trigonal Mo2Ta3Nb4 (P-3m1, trigonal), on the lattice of Nb4W3Mo2 by DFT-r2SCAN → frequency of the lowest Γ-point optical mode (negative values denote imaginary frequencies) 89.11 cm⁻¹
monoclinic ordered Mg0.5Cd0.5Se0.75Te0.25 (Pm, monoclinic) by DFT-PBEsol → frequency of the lowest Γ-point optical mode (negative values denote imaginary frequencies) 29.83 cm⁻¹
FePTe (P21/c) by DFT-r2SCAN → frequency of the lowest Γ-point optical mode (negative values denote imaginary frequencies) 113.7 cm⁻¹
BaTa2O6 (Pbam) by N12 → frequency of the lowest Γ-point optical mode (negative values denote imaginary frequencies) 36.55 cm⁻¹